Calculated properties

Crystal; Space group; System; Method; Result
BaCaSbF7; P21/c; -; r2SCAN; "one-dimensional r.m.s. amplitude of vibration of barium atoms at 298 K 0.122 Å; one-dimensional r.m.s. amplitude of vibration of calcium atoms at 298 K 0.111 Å; one-dimensional r.m.s. amplitude of vibration of antimony atoms at 298 K 0.105 Å; one-dimensional r.m.s. amplitude of vibration of fluorine atoms at 298 K 0.145 Å"
As₃Se₂; R3̄m; -; r2SCAN; "electrical resistivity along the a axis at 300 K 57 micro-ohm cm; resistivity ρc at T = 300 K 110 micro-ohm cm"
KY(NH₂)₄; C2/c; -; r2SCAN; E_form -0.62 eV atom⁻¹
EuOs2P2; I4/mmm; -; PBEsol; electrical resistivity at 300 K 17.0 micro-ohm cm
wolframite-type ZnMoO₄; -; hole carriers; HSE06 + spin-orbit coupling; "peak thermoelectric power factor per relaxation time at 300 K 26 ×10¹⁰ W/(m K² s); peak thermoelectric power factor per relaxation time at 600 K 41 ×10¹⁰ W/(m K² s); peak thermoelectric power factor per relaxation time at 900 K 45 ×10¹⁰ W/(m K² s)"
CoCrWO6; P42nm; -; r²SCAN+U; "frequency of the highest phonon mode 861 1/cm; arithmetic mean of the phonon frequencies 421 1/cm; Debye temp. (from avg. phonon frequency) 807 K; largest frequency gap in the phonon band structure 73 1/cm; ZPVE 78.3 meV atom⁻¹; specific isochoric heat capacity cv at T = 298 K 0.406 J/g·K"
BiZrNbO₆; P3̄1c; -; HSE06; "electronic contribution to the dielectric constant 5.18; optical refractive index 2.28; birefringence 0.109; normal-incidence reflectance below the band gap 0.152; electronic polarisability 17.3 Å³ per formula unit"
InVTe₂O₈; P2₁/c; -; r²SCAN+rVV10 and r²SCAN; mean longitudinal optical phonon energy 51 meV